formula & case & theory & remark & result \\
\hline
amorphous In-Ga-Zn oxide (In:Ga:Zn = 5:1:3) & Zn atom (bonded to 5 O; 3.55 Å from the defect) at an O vacancy holding one H (charge -1; as H on metal; the missing O was bonded to 3 In and 1 Zn; nearest metals In at 1.9 Å, Zn at 2.3 Å, In at 2.3 Å, In at 2.5 Å and In at 3.7 Å) & DFT (r2SCAN) & not checked against measurements; a learned potential made the glass; it may ionize in a larger cell; metals trap two of the electrons, and in HSE06 such forms are almost never as stable as charge +1; without the cell's charged background, about 0.2 eV higher per unit of positive charge; with the core hole its sign may differ & initial-state chemical shift of the Zn 1s binding energy from its mean in the defect-free film -0.64 eV; Zn 1s binding energy shift in the initial-state approximation, relative to the same atom without the defect -0.08 eV \\
amorphous Ga-Zn oxide (Ga:Zn = 1:1) & Zn atom (neighbours O at 1.92, 1.96, 2.00 and 2.16 Å; nearest metal Ga at 2.84 Å), defect-free, quenched sample 1 & DFT (r2SCAN) & not checked against measurements; a learned potential made the glass & initial-state chemical shift of the Zn 1s binding energy from its mean in the defect-free film 0.29 eV \\
amorphous In-Ga-Zn-O (In:Ga:Zn = 3:1:2) & Zn atom (bonded to 4 O; 2.90 Å from the defect) at interstitial H (charge -1; as a hydroxyl; nearest metals Zn at 2.3 Å, Zn at 2.5 Å, In at 2.8 Å, In at 2.8 Å and Zn at 2.9 Å) & DFT (r2SCAN) & not checked against measurements; a learned potential made the glass; it may ionize in a larger cell; metals trap two of the electrons, and in HSE06 such forms are almost never as stable as charge +1; without the cell's charged background, about 0.2 eV higher per unit of positive charge; with the core hole its sign may differ & initial-state chemical shift of the Zn 1s binding energy from its mean in the defect-free film -0.06 eV; Zn 1s binding energy shift in the initial-state approximation, relative to the same atom without the defect 0.10 eV \\
InGaZnO$_{4}$ quenched into the amorphous state at 270 K ps⁻¹ & Zn atom (with a share of the trapped electrons; neighbours O at 2.06, 2.10 and 2.24 Å; nearest metal Zn at 2.57 Å; 1.67 Å from the defect) at an O vacancy (charge 0; the missing O was bonded to 1 In and 2 Zn; nearest metals Zn at 1.7 Å, Zn at 1.7 Å, In at 2.5 Å, Ga at 3.6 Å and Zn at 3.6 Å) & DFT (r2SCAN) & not checked against measurements; a learned potential made the glass; with the core hole its sign may differ & initial-state chemical shift of the Zn 1s binding energy from its mean in the defect-free film 0.67 eV; Zn 1s binding energy shift in the initial-state approximation, relative to the same atom without the defect 0.58 eV \\
amorphous In-Zn-O with In:Zn = 1:3 & Zn atom (bonded to 4 O; 3.63 Å from the defect) at an O vacancy (charge +2; the missing O was bonded to 2 In and 2 Zn; nearest metals In at 1.6 Å, Zn at 2.8 Å, In at 2.8 Å, Zn at 3.2 Å and Zn at 3.2 Å) & DFT (r2SCAN) & not checked against measurements; a learned potential made the glass; includes a lasting rearrangement of the glass; without the cell's charged background, about 0.2 eV higher per unit of positive charge; with the core hole its sign may differ & initial-state chemical shift of the Zn 1s binding energy from its mean in the defect-free film 0.70 eV; Zn 1s binding energy shift in the initial-state approximation, relative to the same atom without the defect 0.27 eV \\
amorphous In-Ga-Zn-O (In:Ga:Zn = 1:1:2) & Zn atom (bonded to 4 O; 3.53 Å from the defect) at an O vacancy holding one H (charge +1; as H on metal; the missing O was bonded to 1 Ga and 2 Zn; nearest metals Ga at 1.8 Å, Zn at 2.0 Å, Zn at 2.5 Å, Zn at 3.5 Å and Zn at 3.7 Å) & DFT (r2SCAN) & not checked against measurements; a learned potential made the glass; without the cell's charged background, about 0.2 eV higher per unit of positive charge; with the core hole its sign may differ & initial-state chemical shift of the Zn 1s binding energy from its mean in the defect-free film 0.03 eV; Zn 1s binding energy shift in the initial-state approximation, relative to the same atom without the defect 0.13 eV \\
amorphous In-Ga-Zn-O (In:Ga:Zn = 4:2:3) & Zn atom (bonded to 5 O; 2.29 Å from the defect) at an O vacancy holding one H (charge -1; as H on metal; the missing O was bonded to 2 In and 2 Zn; nearest metals In at 2.1 Å, Zn at 2.2 Å, Zn at 2.3 Å, In at 2.4 Å and In at 2.8 Å) & DFT (r2SCAN) & not checked against measurements; a learned potential made the glass; it may ionize in a larger cell; metals trap two of the electrons, and in HSE06 such forms are almost never as stable as charge +1; without the cell's charged background, about 0.2 eV higher per unit of positive charge; with the core hole its sign may differ & initial-state chemical shift of the Zn 1s binding energy from its mean in the defect-free film 0.07 eV; Zn 1s binding energy shift in the initial-state approximation, relative to the same atom without the defect 0.29 eV \\
amorphous In-Zn oxide (In:Zn = 1:1) & Zn atom (bonded to 4 O; 2.49 Å from the defect) at interstitial H (charge -1; as a hydroxyl; nearest metals Zn at 2.4 Å, Zn at 2.5 Å, In at 2.5 Å, In at 2.6 Å and In at 2.7 Å) & DFT (r2SCAN) & not checked against measurements; a learned potential made the glass; it may ionize in a larger cell; metals trap two of the electrons, and in HSE06 such forms are almost never as stable as charge +1; includes a lasting rearrangement of the glass; without the cell's charged background, about 0.2 eV higher per unit of positive charge; with the core hole its sign may differ & initial-state chemical shift of the Zn 1s binding energy from its mean in the defect-free film 0.41 eV; Zn 1s binding energy shift in the initial-state approximation, relative to the same atom without the defect 0.66 eV \\
amorphous In-Ga-Zn-O (In:Ga:Zn = 1:3:6) & Zn atom (bonded to 4 O; 3.83 Å from the defect) at an O vacancy holding one H (charge +1; as H on metal; the missing O was bonded to 1 Ga and 3 Zn; nearest metals Zn at 1.7 Å, Zn at 1.9 Å, Zn at 2.2 Å, Ga at 2.9 Å and Zn at 2.9 Å) & DFT (r2SCAN) & not checked against measurements; a learned potential made the glass; without the cell's charged background, about 0.2 eV higher per unit of positive charge; with the core hole its sign may differ & initial-state chemical shift of the Zn 1s binding energy from its mean in the defect-free film 0.08 eV; Zn 1s binding energy shift in the initial-state approximation, relative to the same atom without the defect -0.08 eV \\
amorphous Ga-Zn-O with Ga:Zn = 1:5 & Zn atom (bonded to 4 O; 2.61 Å from the defect) at interstitial H (charge +1; as a hydroxyl; nearest metals Zn at 2.4 Å, Zn at 2.6 Å, Zn at 2.6 Å, Zn at 2.6 Å and Zn at 2.7 Å) & DFT (r2SCAN) & not checked against measurements; a learned potential made the glass; without the cell's charged background, about 0.2 eV higher per unit of positive charge; with the core hole its sign may differ & initial-state chemical shift of the Zn 1s binding energy from its mean in the defect-free film 0.42 eV; Zn 1s binding energy shift in the initial-state approximation, relative to the same atom without the defect 0.30 eV \\
amorphous Ga-Zn-O with Ga:Zn = 2:1 & Zn atom (bonded to 4 O; 3.34 Å from the defect) at an O vacancy holding one H (charge +1; as H on metal; the missing O was bonded to 3 Ga; nearest metals Ga at 1.9 Å, Ga at 2.4 Å, Ga at 2.6 Å, Ga at 3.0 Å and Zn at 3.3 Å) & DFT (r2SCAN) & not checked against measurements; a learned potential made the glass; includes a lasting rearrangement of the glass; without the cell's charged background, about 0.2 eV higher per unit of positive charge; with the core hole its sign may differ & initial-state chemical shift of the Zn 1s binding energy from its mean in the defect-free film 0.13 eV; Zn 1s binding energy shift in the initial-state approximation, relative to the same atom without the defect -0.34 eV \\
amorphous In-Ga-Zn oxide (In:Ga:Zn = 2:1:3) & Zn atom (bonded to 4 O; 3.68 Å from the defect) at an O vacancy (charge 0; the missing O was bonded to 2 In and 2 Zn; nearest metals Zn at 1.6 Å, In at 1.7 Å, In at 2.4 Å, Zn at 2.4 Å and Zn at 3.7 Å) & DFT (r2SCAN) & not checked against measurements; a learned potential made the glass; with the core hole its sign may differ & initial-state chemical shift of the Zn 1s binding energy from its mean in the defect-free film 0.29 eV; Zn 1s binding energy shift in the initial-state approximation, relative to the same atom without the defect 0.23 eV \\
amorphous In-Ga-Zn-O (In:Ga:Zn = 1:3:2) & Zn atom (neighbours O at 1.91, 1.96, 1.97 and 2.11 Å; nearest metal Ga at 3.07 Å; 3.98 Å from the defect) at an O vacancy (charge +2; the missing O was bonded to 2 In, 1 Ga and 1 Zn; nearest metals Ga at 2.1 Å, In at 2.3 Å, Zn at 2.5 Å, In at 2.7 Å and Ga at 3.6 Å) & DFT (r2SCAN) & not checked against measurements; a learned potential made the glass; includes a lasting rearrangement of the glass; without the cell's charged background, about 0.2 eV higher per unit of positive charge; with the core hole its sign may differ & initial-state chemical shift of the Zn 1s binding energy from its mean in the defect-free film 0.03 eV; Zn 1s binding energy shift in the initial-state approximation, relative to the same atom without the defect 0.71 eV \\
amorphous In-Ga-Zn-O (In:Ga:Zn = 2:1:1) & Zn atom (neighbours O at 1.96, 2.00, 2.07 and 2.16 Å; H at 1.72 Å; nearest metal Zn at 2.81 Å; 1.72 Å from the defect) at interstitial H (charge -1; as H on metal; nearest metals Zn at 1.7 Å, Zn at 1.8 Å, In at 2.1 Å, In at 3.1 Å and In at 3.3 Å) & DFT (r2SCAN) & not checked against measurements; a learned potential made the glass; usually not the lowest form at this charge; without the cell's charged background, about 0.2 eV higher per unit of positive charge; with the core hole its sign may differ & initial-state chemical shift of the Zn 1s binding energy from its mean in the defect-free film 0.11 eV; Zn 1s binding energy shift in the initial-state approximation, relative to the same atom without the defect -0.04 eV \\
amorphous In-Ga-Zn oxide (In:Ga:Zn = 1:1:4) & Zn atom (bonded to 4 O; 2.49 Å from the defect) at interstitial H (charge +1; as a hydroxyl; nearest metals Zn at 2.5 Å, Zn at 2.5 Å, Zn at 2.6 Å, Zn at 2.7 Å and Ga at 3.2 Å) & DFT (r2SCAN) & not checked against measurements; a learned potential made the glass; without the cell's charged background, about 0.2 eV higher per unit of positive charge; with the core hole its sign may differ & initial-state chemical shift of the Zn 1s binding energy from its mean in the defect-free film -0.11 eV; Zn 1s binding energy shift in the initial-state approximation, relative to the same atom without the defect 0.30 eV \\
amorphous In-Ga-Zn-O (In:Ga:Zn = 2:1:2) & Zn atom (bonded to 4 O; 3.19 Å from the defect) at an O vacancy (charge +2; the missing O was bonded to 1 Ga and 3 Zn; nearest metals Ga at 2.1 Å, Zn at 2.2 Å, Zn at 2.3 Å, Zn at 2.7 Å and Zn at 3.2 Å) & DFT (r2SCAN) & not checked against measurements; a learned potential made the glass; includes a lasting rearrangement of the glass; without the cell's charged background, about 0.2 eV higher per unit of positive charge; with the core hole its sign may differ & initial-state chemical shift of the Zn 1s binding energy from its mean in the defect-free film 0.39 eV; Zn 1s binding energy shift in the initial-state approximation, relative to the same atom without the defect 0.20 eV \\